Crystal  Symmetry  System  Method  Remark  Result
hexagonal CuLaNi$_{4}$  P-6m2, no. 187  neutral vacancy on the lanthanum sublattice, 36-atom cell  PBEsol+DMFT  -  largest lasting moment of a d shell in the paramagnet 0.339 μB; largest instantaneous moment of a d shell 1.026 μB
cubic AgS$_{2}$  Pa-3, no. 205  neutral antisite silver on the sulfur sublattice, 24-atom cell  r²SCAN+D4  -  density of states within about 0.4 eV of the Fermi level 0.437 states/eV per atom
Fr2AgBiI6  Fm-3m, #225  Ge replacing Bi, 1 of 4 replaced  MS-B86bl  doubtful: it includes the strain energy of another functional's geometry  substitution energy 1.07 eV
Mn4Co8Pb3Sb  Pm-3m  -  DFT (PBEsol)  -  volume 13.4 Å³ per atom
orthorhombic Cl$_{3}$RbSr  Pnma, no. 62  (100) facet, 7.9 Å film  HISS  doubtful: it includes the strain energy of another functional's geometry  surface energy 0.26 J/m²
trigonal B$_{6}$TaTi$_{2}$  P-31m, no. 162  neutral vacancy on the titanium sublattice, 54-atom cell  hybrid DFT (HSE06)  -  density of states within about 0.4 eV of the Fermi level 0.154 states/eV per atom
hexagonal cesium hydride  P6$_{3}$/mmc, no. 194  (10-10) facet, 7.4 Å film  DFT (PBEsol)  -  electron affinity 0.51 eV
tetragonal ordered Mg$_{0.5}$Zn$_{0.5}$Hf$_{2}$  P4/mmm, no. 123  -  MACE-MPA-0 (machine-learned potential)  -  volume 21.3 Å³ per atom
tetragonal AuPdSi$_{2}$Sr  I-4m2, no. 119  indium-on-silicon substitution, 1 in 10  r²SCAN+SOC  -  density of states within about 0.4 eV of the Fermi level 0.402 states/eV per atom
cubic Al$_{4}$HfTa  F-43m, no. 216  neutral antisite aluminum on the hafnium sublattice, 48-atom cell, from the pure elements  optPBE-vdW  -  formation energy 1.56 eV
monoclinic KRbSe$_{5}$  Cm, no. 8  (010) facet, 12.6 Å film  HISS  doubtful: the cells may differ in a second way, such as a distortion that only some of them made, so their differences needn't come from the stated change  electron affinity 2.96 eV
Pd3AuSb8  R-3  (0001) surface, 3.8 Å film  mBEEF  doubtful: it includes the strain energy of another functional's geometry  surface energy 0.43 J/m²
tetragonal AuCaGa$_{2}$Pd  P4/nmm, no. 129  (100) facet, 6.3 Å film  hybrid DFT (HSE06)  doubtful: it includes the strain energy of another functional's geometry  surface energy 0.97 J/m²
InCrO2  R-3m  Mg substituting for Cr, 1 in 7  r²SCAN+rVV10  doubtful: the moment doesn't fit the electron count, so bands are partly filled on this k-mesh  net spin moment of the cell 17.33 μB; largest spin moment on one atom 2.512 μB
hcp Al  P63/mmc  Co substituting for Al, 1 in 36  DFT (r2SCAN)  doubtful  density of states within about 0.4 eV of the Fermi level 0.374 states/eV per atom
zinkosite (zinc sulfate)  -  arsenic-on-oxygen substitution (site 2 of 3), 6.25% As  mBJ  -  net spin moment of the cell 1 μB; largest spin moment on one atom 0.508 μB